Q: What does r²SCAN give for an O atom (neighbours Ga at 1.80 Å (which has 3 O), Zn at 1.94 Å (4 O), Zn at 1.95 Å (4 O); 2.91 Å from the defect) at an O vacancy holding one H (charge +1; as H on metal; the missing O was bonded to 2 Ga and 1 Zn; nearest metals Ga at 1.7 Å, Ga at 1.8 Å, Zn at 3.4 Å, Ga at 3.9 Å and In at 3.9 Å) in low-density a-InGaZnO₄ (ρ = 5.24 g/cm³) (remark: such values missed their lab check; a learned potential made the glass)?
A: The electric quadrupole coupling constant C_Q of the O-17 nucleus is -4.97 MHz and the ηQ is 0.78.